According to B2GP-PLYP-D3(BJ)//ωB97X-D3(BJ), the gas-phase dissociative electron attachment e⁻ + RuCp(allyl)(CO) → RuCp(CO) + allyl⁻ (remark: not checked against measurements) has a minimum energy thermochemically required for the reaction at 0 K of 3.50 eV. According to RPBE//rev-vdW-DF2, the reaction Ru(cymene)(chd)(g) + 5 HCHO(g) → Ru(s) + 8 C2H2(g) + 5 CO(g) + 8 H2(g) (chd: 1,3-cyclohexadiene, cymene: p-cymene) (remark: this method missed its lab check, putting depositions too far uphill) has an electronic contribution to the reaction energy of 19.70 eV, a reaction free energy at 200 °C with each gas at 1 bar of 6.83 eV, a reaction free energy at 300 °C with each gas at 1 bar of 4.62 eV and a reaction free energy at 400 °C with each gas at 1 bar of 2.38 eV. According to LAK ΔSCF on r2SCAN geometries, an O atom (of a hydroxyl; neighbours In at 2.20 Å (which has 5 O), In at 2.23 Å (6 O), Zn at 2.31 Å (3 O); H at 0.981 Å; 0.98 Å from the defect) at interstitial H (charge -1; as a hydroxyl; nearest metals Zn at 2.6 Å, In at 2.6 Å, In at 2.7 Å, Ga at 2.8 Å and Ga at 3.1 Å) in In-Ga-Zn oxide (amorphous, 4:2:3 metal atomic ratio) (remark: a learned potential made the glass; it may ionize in a larger cell; metals trap two of the electrons, and in HSE06 such forms are almost never as stable as charge +1; without the cell's charged background, about 0.2 eV higher per unit of positive charge) has an O 1s core-level binding energy shift relative to the O average in the defect-free film of 1.51 eV. According to transition-state theory on rev-vdW-DF2//r2SCAN+rVV10, the etch step *NbOCl2 + *Cl → NbOCl3(g) (the Nb is an adatom, and takes Cl from the terrace) on Nb(110) with 3.3 Cl per nm² on its terrace (1.23 nm² cell) (remark: not checked against measurements; the products lie above the transition state; the saddle may be that of another motion) has a log10 k_forward (s⁻¹) from the initial state, 25 °C of 2.8, a log10 k_forward (s⁻¹) from the initial state, 250 °C of 7.1 and a log10 k_forward (s⁻¹) from the initial state, 600 °C of 9.4. According to optB88-vdW//rev-vdW-DF2, the reaction Ti(N(CH3)2)2Cl2* + AlH3* → Ti(N(CH3)2)2Cl* + AlH3Cl* on Al-terminated γ-TiAl(110) (remark: the same calculation in rev-vdW-DF2 missed its lab check; further bonds break past the saddle) has a ΔE‡ from the separately adsorbed reactants of 0.88 eV. At the ωB97M-V/SMD//B3LYP-D4 level, the first transition state in the aqueous cleavage of the Si-C bond of Si(OH)3-CH2SiH3 (a cluster model of SiC or SiCO) by HF2⁻ (6 further explicit waters, etchant at 1 mol/L, associative path; at this point: Si-F forms) shows a Wiberg bond index of the Si–C bond to the leaving group of 0.77, a central Si atomic charge (IAO) of 1.81 e, an IAO-derived partial atomic charge on the C being displaced of -1.12 e and a forming-bond Si–F Wiberg index of 0.20. At the ωB97M-V//r2SCAN+rVV10 level, the reaction O-H* + APTES → O-Si(OEt)2(C3H8N)* + EtOH (APTES = (3-aminopropyl)triethoxysilane) on methylated amorphous SiO₂ as a model for SiOCH, with 2.8 Si–CH₃ nm⁻² and 1.4 OH nm⁻² (1.45 nm² supercell) (remark: r2SCAN+rVV10 missed its lab check on barriers; one patch of a glass that a learned potential made; the slab may have a lower form) shows a barrier height measured from the adsorbed state of 1.24 eV and a ΔE_TS (vs. separated reactants) of -0.25 eV. At the harmonic transition-state theory on r2SCAN+rVV10//rev-vdW-DF2 level, the surface reaction CCCHCC_ads → CHCC_ads + C2_ads at the Al-terminated (001) surface of θ-CuAl₂ (remark: the same calculation in rev-vdW-DF2 missed its lab check on barriers; the surface itself rearranges) shows a log10(k_rev/s⁻¹) at 300 °C, per site at unit coverages of 7.7. At the transition-state theory on ωB97M-V//r2SCAN+rVV10 level, the reaction O-H* + HfCl4 → O-HfCl3* + HCl at a full inhibitor layer of butylphosphonic acid (bound by BuPO3H2 + OH* → PC4H10O3* + H2O; 3.4 per nm²) on amorphous TiO₂ film surface with an areal OH density of 4.1/nm² (10 Pa gas pressure, 1.46 nm² cell) (remark: not checked against measurements; a surface atom is drawn up, over an unknown barrier; from a constrained structure, not a true saddle; one patch of a glass that a learned potential made; other bonds change too; with estimated vibrations) shows a log10 of the site-normalised net rate (s⁻¹) at 150 °C, parallel reactions not considered of -28.1, a log10 of the site-normalised net rate (s⁻¹) at 250 °C, parallel reactions not considered of -20.3 and a log10 of the site-normalised net rate (s⁻¹) at 350 °C, parallel reactions not considered of -15.0. At the HSE06 hybrid DFT level, interstitial Fe next to interstitial H in diamond cubic Si (Fd-3m) (net spin 3 μB at charge +2 and 2 μB at charge +1, in a metastable form at charge +2) (remark: such energies were too low in their lab check) shows a vertical luminescence energy for conduction-band electron capture, initial defect charge +2 of 0.81 eV and a Franck-Condon photoionization energy for hole release from charge +2 of 0.33 eV. At the r2SCAN+rVV10 level, the reaction O-H* + MoO2Cl2 → O-MoO2Cl* + HCl at a full inhibitor layer of ethanethiol (bound by EtSH + OH* → C2H5S* + H2O; 4.5 per nm²), less one molecule per cell, on amorphous Al2O3 with 7.2 OH per nm² (1.11 nm² cell) (remark: one patch of a glass that a learned potential made; the slab has a lower form) shows a net Bader charge of the reacting O atom at the TS of -1.34 e, a net Bader charge of the reacting H atom at the TS of 0.53 e, a net Bader charge of the reacting Mo atom at the TS of 2.57 e and a net Bader charge of the reacting Cl atom at the TS of -0.61 e. At the harmonic transition-state theory on optB88-vdW//rev-vdW-DF2 level, the reaction RhCp(CO)2* → Rh(cyclo[CCHCHCHCH])(CO)2* + H* on Rh(111) (remark: the same calculation in rev-vdW-DF2 missed its lab check on barriers; it probably has a faster way to split) shows a log10 k_fwd (s⁻¹) at 200 °C of 6.4, a log10 k_fwd (s⁻¹) at 300 °C of 7.4, a log10 k_fwd (s⁻¹) at 400 °C of 8.2 and a log10 of the fraction of gas-phase collisions with the surface that lead to reaction at 300 °C of 0.0. According to RPBE ΔSCF on r2SCAN+rVV10 geometries, a surface N atom (bonded to H and 3 Ti, and to Hf of the adsorbate; 0.1 Å above the adsorbate-free surface's top heavy atom; one of 2 alike) beside the adsorbed product of the step N-H* + HfCl4 → N-HfCl3* + HCl on TiN(111) slab capped by a complete layer of NH in place of the next N plane (at a coverage of 1.08/nm²) (remark: its lab check passed, but had no case like this; an idealized termination; the product may have lower forms) has a N 1s BE (vs. E_F, one-point calibration to experiment) of 397.00 eV and a nitrogen 1s core-electron binding energy shift (ΔCEBE) from the same level in the substrate of -0.22 eV. According to LAK on r2SCAN geometries, a Zn atom (bonded to 4 O; 2.35 Å from the defect) at interstitial H (charge -1; as a hydroxyl; nearest metals Zn at 2.4 Å, In at 2.5 Å, Zn at 2.6 Å, In at 2.6 Å and Zn at 2.8 Å) in a-In-Zn-O (cation ratio In:Zn = 1:3) (remark: such values missed their lab check; a learned potential made the glass; metals trap two of the electrons, and in HSE06 such forms are almost never as stable as charge +1; includes a lasting rearrangement of the glass) has a ⁶⁷Zn C_Q of -17.5 MHz. At the ωB97M-V//ωB97X-D3(BJ) level, the gas-phase dissociation CF3OCF3 → CF3O + CF3 (parent molecule: bis(trifluoromethyl) ether) (remark: not checked against measurements) shows a bond dissociation energy at 0 K of 4.57 eV. According to r2SCAN + dilute-defect thermodynamics, Mo₃Si (Pm-3n) (Si excess of 0.2 at.%) (remark: this method missed its lab check on diffusion in compounds; a lower path may exist; the path's top is no true saddle, so the barrier is a little low) has a Q_eff (300 °C, Si interstitial, formation + migration) of 5.56 eV. According to B3LYP-D4/C-PCM, the first intermediate in the aqueous cleavage of the Si-N bond of Si(OH)3-NHSi(OH)3 (a cluster model of silicon nitride) by water (3 further explicit waters, in pure water, associative path; at this point: adduct) has a Si–N distance to the leaving group of 1.915 Å. At the RPBE level, Y on Au's site in Au (Fm-3m) (remark: the same calculation in PBEsol missed its lab check) shows a defect relaxation volume of 8.9 Å³, a slope of the defect formation energy versus biaxial strain in the (111) plane (tensile positive) of -39 meV/% and a ∂E_form/∂ε for [100] uniaxial loading with free lateral relaxation, tensile strain positive of -5 meV/%. According to LAK on r2SCAN geometries, an O atom (of a hydroxyl; neighbours Zn at 2.01 Å (which has 4 O), Ga at 2.03 Å (4 O); H at 0.984 Å; 0.98 Å from the defect) at interstitial H (charge -1; as a hydroxyl; nearest metals Zn at 2.6 Å, Ga at 2.6 Å, Ga at 2.7 Å, In at 3.3 Å and In at 3.3 Å) in In-Ga-Zn oxide (amorphous, 1:3:2 metal atomic ratio) (remark: such values missed their lab check; a learned potential made the glass; metals trap two of the electrons, and in HSE06 such forms are almost never as stable as charge +1) has an oxygen-17 quadrupolar coupling C_Q of -5.72 MHz and a η_Q of 0.55. According to rev-vdW-DF2, the band of the bend of CH bonded to three C (2 modes per cell) at the reacting site before the step C-H* + HfCl4 → C-HfCl3* + HCl on diamond(111), with one H on each top C atom (0.9 nm² cell) has a harmonic band position averaged over modes with intensities as weights of 1230 1/cm. At the ωB97M-V//ωB97X-D3(BJ) level, the gas-phase dissociative electron attachment e⁻ + AsH2(CF3) → AsH2⁻ + CF3 (remark: not checked against measurements) shows a minimum energy thermochemically required for the reaction at 0 K of 1.57 eV. At the ωB97X-D3(BJ) level, gaseous CI4⁺ (doublet, rearranged, cation of: tetraiodomethane) shows a charge on the C atom from Hirshfeld population analysis (HPA) of -0.13 e, a lowest I Hirshfeld atomic charge of 0.18 e, a max. Hirshfeld charge on one I atom of 0.39 e, a Hirshfeld atomic spin population of carbon of 0.02, a lowest integrated spin density on a single I atom (Hirshfeld partitioning) of 0.00 and a maximum Hirshfeld spin population ρ_s(I) of 0.49. According to HSE06-D3(BJ)//r2SCAN+rVV10, the reaction O-[C3H9Si]* + Hf(OtBu)4 → O-Hf(OtBu)3* + [C3H9Si]OtBu (Hf(OtBu)4 = tetrakis(tert-butoxo)hafnium) at a full inhibitor layer of (dimethylamino)trimethylsilane (bound by SiMe3(NMe2) + H* → SiC3H9* + C2H7N; 2.5 per nm²), less one molecule per cell, on amorphous HfO₂ film surface with an areal OH density of 6.7/nm² (1.19 nm² supercell) (remark: not checked against measurements; an unconfirmed saddle; crowded by its periodic images; one patch of a glass that a learned potential made) has a barrier height measured from the adsorbed state of 2.10 eV. According to transition-state theory with Eckart tunneling on ωB97M-V//ωB97X-D3(BJ), the gas-phase protolysis MoO2Br2 + (CH3)3CNH2 → MoO2((CH3)3CNH)Br + HBr (remark: this method missed its lab check on rates) has a log₁₀ reaction probability per collision (100 °C, high-pressure limit) of -11.3, a log₁₀ reaction probability per collision (200 °C, high-pressure limit) of -10.3, a log₁₀ reaction probability per collision (300 °C, high-pressure limit) of -9.6 and a log₁₀ reaction probability per collision (400 °C, high-pressure limit) of -9.1.